Computed values

ordered Ga₀.₇₅Al₀.₂₅P₀.₂₅As₀.₇₅ (No. 156) was studied in HSE06, where its calculated band-gap energy equals 1.63 eV.
ordered Sn₀.₁₂₅Si₀.₈₇₅ (No. 115) ((001) biaxial strain, ε = +2.4%) was studied in GFN1-xTB (tight binding), where its ΔE vs. the undeformed cell equals 9.074 meV atom⁻¹ and its average of the two in-plane principal stresses (tension taken as positive) equals 2.579 GPa.
Within PBEsol, Al1 Ca1 Pt1 (No. 189) is found to have a ρ(300 K) of 23.6 μΩ·cm.
Within PBEsol, Cd2 S4 Si1 (No. 121) (fixed Hg₂SiS₄ cell) (remark: without LO-TO splitting) is found to have an ω_max(Γ) of 520 1/cm.
Within PET-OMat-S (machine-learned potential), silver(I) fluoride (No. 194) ((0001) biaxial strain, ε = -1.2%) is found to have a frequency of the lowest Γ-point optical mode (negative values denote imaginary frequencies) of 48.23 1/cm.
Within PBEsol, Co1 H2 Ti2 (No. 139) is found to have a formation energy from the elements of -0.48 eV atom⁻¹.
Within PBEsol, Ge1 Li2 Mo1 N4 (No. 82) is found to have a frequency of the lowest Γ-point optical mode (negative values denote imaginary frequencies) of 232.8 1/cm, an average high-frequency dielectric constant of 6.296 and a zero-frequency electronic refractive index (directional average) of 2.509.
Within SevenNet-0 (machine-learned potential), Sc2HfN2 (R-3m) (remark: doubtful: it includes the strain energy of another functional's geometry) is found to have a formation energy from the elements of -1.56 eV atom⁻¹.
ZnCd5Te6 (P31m) was studied in HSE06, where its calculated band-gap energy equals 1.63 eV.
Within HSE06, Au1 La2 Ni2 (No. 71) is found to have a calculated band-gap energy of 0.00 eV.
ordered Rb₀.₅Cs₀.₅InSe₂ (No. 187) was studied in PBEsol (remark: doubtful), where its static ε_r equals 14.5.
Within PET-OMat-S (machine-learned potential), LaRh2PtB (P4/mmm) is found to have an elastic tensor component C44 of 32.77 GPa, a Poisson's ratio (Hill) of 0.358, an aggregate compressional wave velocity V_P of 4.543 km s⁻¹, a transverse acoustic velocity v_T in polycrystalline form of 2.135 km s⁻¹ and a θ_D^el of 283.4 K.